At the r2SCAN+rVV10 level, Rh/1H-MoS2 monolayer with one upper-face S monovacancy (one Rh atom, no substrate) (landing site for approach from below) shows a Bader charge of Rh of 0.30 e, a Hirshfeld moment of Rh of 0.73 μB, a net spin moment of 1 μB, a shortest Rh-S distance of 2.24 Å and a shortest Rh-Mo distance of 2.70 Å.